Computed values

formula, symmetry, system, method, remark, result
a free-standing (10-10) film of 6 cation layers cut from wurtzite (P63mc) GaN, -, "2×1 cell, bare, doped with 1 In for Ga per 33 Å² cell, dopants in the outermost cation layer", PBEsol on r²SCAN+rVV10 geometries, the same calculation in r2SCAN+rVV10 missed its lab check, segregation energy from the film's middle (negative if favorable) -0.207 eV per In
a free-standing (101) film of 6 cation layers cut from tetragonal (P42/nmc) Hf0.5Zr0.5O2, -, "indexed on a 3.6 × 3.6 × 5.2 Å cell, Hf and Zr in alternate planes, with 2 H2O taken up on each face, doped with 2 N for O and 1 O vacancy per 45 Å² cell, dopants in the middle layers", r²SCAN+rVV10, not checked against measurements, mean number of cations bound to N 4; mean bond length of N 2.150 Å; mean Bader charge of N -1.71 e; shortest distance from N to N 2.76 Å; shortest distance from N to O vacancy 2.35 Å; mean change in the bond vectors far from the dopants 0.08 Å
"pyridine adsorbed on AlN(10-10), with one OH on each top Al and one H on each top N", -, "coverage 1.08 per nm², intact", rev-vdW-DF2//r²SCAN+rVV10, "not checked against measurements; the surface is metastable, as it has a lower form", adsorption energy (negative if bound) -0.55 eV
amorphous Ga-Zn oxide (Ga:Zn = 1:2), -, "O atom (bonded to 3 Zn at 1.90 to 1.93 Å), defect-free, quenched sample 7", DFT (r2SCAN), such values missed their lab check; a learned potential made the glass, quadrupole coupling C_Q of ¹⁷O 4.36 MHz; field-gradient asymmetry η 0.62
dissociation of adsorbed AlF3 into adsorbed AlF2 and F on the Al/Ru-terminated RuAl(110) surface, -, -, rev-vdW-DF2, this method missed its lab check, activation barrier from the adsorbed reactant 0.59 eV; energy of the transition state relative to the gas-phase reactant -1.07 eV
"zinc-blende ZnS(110) slab bearing two intact H2S, one SH and one H for every three surface Zn atoms", -, "band of the symmetric Hf-Cl stretch of Cl bonded to Hf (mixed with the Zn-S stretch of SH bonded to Hf and Zn; one mode per cell) at the reacting site after the step S-H* + HfCl4 → S-HfCl3* + HCl, 1.2 nm² cell", DFT-PBEsol, the product may have lower forms, harmonic wavenumber 361 cm-1
α-cristobalite SiO2(101) with 4.9 single silanols per nm², -, "band of the O-H stretch of weakly hydrogen-bonded OH bonded to Si (the higher in wavenumber of 2 such; 2 modes per cell) at the reacting site after the step O-H* + HfCp2Me2 → O-Hf(C5H5)2Me* + CH4, 1.6 nm² cell", r²SCAN+rVV10, such values missed their lab check in r2SCAN+rVV10; the product may have lower forms, harmonic wavenumber (intensity-weighted mean) 3721 cm-1; harmonic wavenumber with D in place of H 2710 cm-1
3C-SiC, F-43m, "substitutional Ni impurity at the Si site (Ni_Si), 3C polytype, charge +1, spin 1/2, about C3v symmetry, nucleus: Si with 4 C at 1.88 to 1.89 Å, 3.07 Å from the atom with the most spin, mean of 3 alike", r²SCAN on HSE06 geometries, -, net spin on the atom (in its Voronoi cell) 0.005 electrons
gaseous TeH(NHMe), -, name: hydrido(methylamido)tellurium, binary-encounter-Bethe (BEB) theory on G0W0 levels//ωB97X-D3(BJ), not checked against measurements, total electron-impact ionization cross section at 70 eV 11.6 Å²; total electron-impact ionization cross section at 100 eV 10.9 Å²; total electron-impact ionization cross section at 200 eV 8.22 Å²; total electron-impact ionization cross section at 500 eV 4.65 Å²; total electron-impact ionization cross section at 1000 eV 2.78 Å²
CH3OH on Cp-precovered Mo(321) (2.4 Cp/nm²), -, 1.67 nm² cell, RPBE//rev-vdW-DF2, the same calculation in rev-vdW-DF2 missed its lab check on clean surfaces; the layer has a lower arrangement that the search missed, adsorption energy (negative if bound) 0.16 eV
Al6Re, Cmcm, rearranged defect that replaces one Al with Cl, RPBE, not checked against measurements, "formation energy relative to that of off-center Cl on Al's site, at the 8f Al site -0.28 eV"
m-ZrO2, -, "O vacancy defect adjacent to a substitutional Nb impurity at the Zr site (Vac_O–Nb_Zr), charge -1, spin 1, on the O site with 4 Zr at a mean 2.21 Å, about C1 symmetry, nucleus: Zr with 6 O at 2.08 to 2.20 Å, 3.31 Å from the atom with the most spin", DD-PBE0 on HSE06 geometries, -, net spin on the atom (in its Voronoi cell) 0.048 electrons
zinc-blende GaAs, F-43m, "substitutional O impurity at the As site adjacent to a substitutional Mg impurity at the Ga site (O_As–Mg_Ga), in its lowest form at each charge", DD-r²SCAN, -, "relaxation volume (charge -1, Fermi level at the valence band top) -12.5 Å³; relaxation volume (charge -1, Fermi level at the conduction band bottom) -30.6 Å³; slope of the formation energy with tensile biaxial strain in the (001) plane (charge -1, Fermi level at the valence band top, minimum over orientations) 42 meV/%; slope of the formation energy with tensile biaxial strain in the (001) plane (charge -1, Fermi level at the valence band top, maximum over orientations) 117 meV/%; slope of the formation energy with tensile strain under uniaxial stress along [110] (charge -1, Fermi level at the valence band top, minimum over orientations) -17 meV/%; slope of the formation energy with tensile strain under uniaxial stress along [110] (charge -1, Fermi level at the valence band top, maximum over orientations) 86 meV/%"
protolytic ligand exchange Al(CH3CH(CH3)O)(CH3)2 + HI → Al(CH3CH(CH3)O)(CH3)I + CH4 in the gas phase, -, -, transition-state theory with Eckart tunneling on CCSD(T)//ωB97X-D3(BJ), "the same calculation in ωB97M-V missed its lab check on rates; its basis overbinds saddles with such heavy atoms, so the barrier is probably too low", "log10 of the rate constant in cm³ molecule⁻¹ s⁻¹ (100 °C, high-pressure limit) -16.9; log10 of the rate constant in cm³ molecule⁻¹ s⁻¹ (200 °C, high-pressure limit) -16.3; log10 of the rate constant in cm³ molecule⁻¹ s⁻¹ (300 °C, high-pressure limit) -15.8; log10 of the rate constant in cm³ molecule⁻¹ s⁻¹ (400 °C, high-pressure limit) -15.5"
reactant complex (RC) of the oxidative addition CuI(g) + CH3CH2I(g) → Cu(C2H5)I2(g), -, singlet, ωB97X-D3(BJ), -, entropy at 298 K and 1 bar relative to the separated reactants -133.6 J/(mol K); total Hirshfeld charge on the first reactant's atoms -0.25 e
Ir(111) with no preadsorbed species, -, "band of the Ir-H stretch of IrH bonded to 9 Ir (one mode per cell) at the reacting site before the step Et* + H* → C2H6 (earlier: C2H6 dissociates at a bond to H), 1.0 nm² cell", rev-vdW-DF2, -, mean length of the stretching bonds 1.607 Å
amorphous In2O3, -, "O atom (bonded to 4 In at 2.09 to 2.26 Å), defect-free, quenched sample 6", HSE06 on r²SCAN geometries, such values missed their lab check; a learned potential made the glass, quadrupole coupling C_Q of ¹⁷O 2.27 MHz
3-atom In cluster on the bare NiAl(110) surface, -, lowest flat-lying form, r²SCAN+rVV10, -, shortest In-In distance within the cluster 3.01 Å; shortest distance to a surface Ni atom 2.60 Å; net Bader charge on the cluster 0.59 e; net Hirshfeld spin moment on the cluster 0.0 μB; adhesion energy against the free cluster frozen in this shape (positive if bound) 6.07 eV
C_i near SiO2/4H-SiC on the polar (0001) and (0001̄) faces (model 3), -, "5.0 Å into the amorphous SiO2 from interface 2, the C face, (000-1), of 4H-SiC against SiO2, bonded to 1 O + 1 Si at charge +2, bonded to 1 O + 2 Si at charge -2", DFT (r2SCAN), one site in one model; shallow levels aren't counted; includes a wider rearrangement of the stack, stable charge across the gap of 4H-SiC 0.00 e
Al(CH3CH(CH2)CH3) adsorbed on Al/Cu-terminated η2-CuAl(001) (axes b < c < a), -, -, rev-vdW-DF2, -, shortest bond from adsorbate Al to surface Al 2.64 Å; shortest bond from adsorbate Al to surface Cu 2.72 Å; Al-C bond length within the adsorbate 2.01 Å; longest C-C bond length within the adsorbate 1.54 Å
initially bare Cu2O(111) with 4.8 O per nm² removed and 2 Cl put in place of each, -, "removal of one surface atom as CuCl(g), 1.24 nm² cell", rev-vdW-DF2//r²SCAN+rVV10, "not checked against measurements; a rebuilt layer, which a real surface needn't reach; an upper bound", "removal energy (at the easiest site found, with any ligands taken from the surface) 2.79 eV"
amorphous 1:3:6 indium-gallium-zinc oxide, -, "O atom (bonded to 1 Ga and 2 Zn; 3.31 Å from the defect) at interstitial H (charge -1; as a hydroxyl; nearest metals Zn at 2.4 Å, Ga at 2.4 Å, Zn at 2.5 Å, Zn at 2.6 Å and Ga at 2.6 Å)", DFT (r2SCAN), "such values missed their lab check; a learned potential made the glass; metals trap two of the electrons, and in HSE06 such forms are almost never as stable as charge +1; includes a lasting rearrangement of the glass", quadrupole coupling C_Q of ¹⁷O 4.12 MHz; field-gradient asymmetry η 0.24
"Si(100)-(2×1), with one Cl on each dimer atom", -, "one impact of a neutral 25 eV Kr atom, incident along the normal, aimed at a point 0.1 Å from the highest Si atom, on a line that passes 0.75 Å from Cl 1.9 Å above the top and 0.10 Å from Si at the top, slab at 0 K", RPBE molecular dynamics, "not checked against measurements; one trajectory, not a mean", "number of the slab's bonds left broken (between the atoms that remain, after relaxing) 4; number of new bonds in the slab (between the atoms that remain, after relaxing) 5"
m-HfO2, -, "Li in an interstitial position adjacent to a substitutional Al impurity at the Hf site (Li_i–Al_Hf), charge +1, spin 1/2, about C1 symmetry, nucleus: Hf with 7 O at 2.05 to 2.23 Å, 2.2 Å from the atom with the most spin", hybrid DFT (HSE06), the isotropic part lacks core polarization, isotropic ¹⁷⁷Hf hyperfine coupling a -23.7 MHz; axial ¹⁷⁷Hf hyperfine coupling b (A∥ = a + 2b) 0.88 MHz
"MFM capacitor at V = 0 (film: Pca21 ZrO2 (111), both electrodes: Ru (0001))", -, "6 cation planes thick, hcp Ru strained to fit the film, abrupt single-domain model, polarization counted from cubic fluorite, with 1/2 O removed and 1/2 F added for each outermost cation at its top interface, polarized toward the top interface", PBEsol on r²SCAN+rVV10 geometries, the same calculation in HSE06 missed its lab check, electron barrier (interface that the polarization points away from) 1.34 eV; electron barrier (interface that the polarization points toward) 1.46 eV; hole barrier (interface that the polarization points away from) 2.45 eV; hole barrier (interface that the polarization points toward) 2.33 eV
the gas-phase reaction CH2CCHCHCHCCH → CHCCHCCHCCH + H2, -, -, CCSD(T)//PBE0-D3(BJ), the same calculation in ωB97M-V missed its lab check on main-group barriers, activation enthalpy at 298 K (one step) 359.0 kJ/mol
reaction Hf(N(CH3)2)2Cp(NH)* → Hf(N(CH3)2)2CpN* + H* on Hf/N-terminated HfN(100), -, -, rev-vdW-DF2, -, N-H distance in the transition state (breaking bond) 1.43 Å; magnitude of the transition state's imaginary frequency (rigid slab) 1364 cm-1; net Bader charge on the adsorbate in the transition state -0.97 e; zero-point correction to the forward barrier -0.13 eV
bilayer of GaSe-type GaInSe2 (Se-Ga-In-Se from the bottom) on SnSe2 in AbC AbbA stacking, -, "sites lettered from the bottom, anions in capitals, strained to a common lattice", optB86b-vdW, not checked against measurements; sensitive to the choice of valence shells, interlayer spacing between the facing atomic planes 3.005 Å
aqueous acid attack by H3O⁺ on cluster-modeled SiO2 (Si(OSiH3)F2-OSiH3) with hydrolytic Si-O bond rupture, -, "1 further explicit water, etchant at 1 mol/L, associative path", LC-ωPBE-D3(BJ)/SMD//B3LYP-D4, "this method missed its lab check; with so few waters the separated reactants lie too high, so the etchant seems too reactive", "Gibbs energy of the reactant complex relative to the separated reactants (25 °C) 39.8 kJ/mol; Gibbs energy of the first intermediate relative to the separated reactants (adduct, 25 °C) 88.5 kJ/mol; Gibbs energy of the second transition state relative to the separated reactants (H transfer, 25 °C) 104.3 kJ/mol; Gibbs energy of the second intermediate relative to the separated reactants (adduct, 25 °C) 89.4 kJ/mol; Gibbs energy of the third intermediate relative to the separated reactants (adduct, 25 °C) 89.8 kJ/mol; Gibbs energy of the third transition state relative to the separated reactants (H transfer, 25 °C) 102.4 kJ/mol"
polar o-Hf0.5Zr0.5O2 co-doped on the cation sublattice with Ga (3.12%) and P (3.12%), -, "stress-free, one quasi-random Hf15Zr15GaPO64 cell, single domain, axis 1 the long one and 3 along the polarization as counted from fluorite", hybrid DFT (HSE06), not checked against measurements, elastic constant C44 81 GPa; elastic constant C55 60 GPa; elastic constant C66 101 GPa
SnS2, P-3m1, "1T polytype, in shear on (0001) along [2-1-10], other stresses relaxed", r²SCAN+rVV10, "the indices depend on the axes' setting, which may be turned 180° about c from the usual one", true shear stress (at 1.4% shear strain) 0.13 GPa; true shear stress (at 3.5% shear strain) 0.30 GPa; true shear stress (at 5.2% shear strain) 0.39 GPa; true shear stress (at 6.1% shear strain) 0.42 GPa; true shear stress (at 7% shear strain) 0.43 GPa; true shear stress (at 7.8% shear strain) 0.44 GPa
"fluorinated β-Ga2O3(010), with 11.6 F per nm²", -, "reaction Ga(NH2)3* → Ga vacancy + Ga(NH2)3(g) at a top Ga atom (originally bonded to 3 F and 2 O), 1.37 nm² cell", HSE06-D3(BJ)//r²SCAN+rVV10, "not checked against measurements; a state may be metastable; the surface is metastable, as it has a lower form", desorption energy of the etch product 5.94 eV